{"compound": "Ca2F8SnSr", "space_group": "No. 99", "method": "PBE+D3", "calculated E_g (direct) [eV]": 3.831}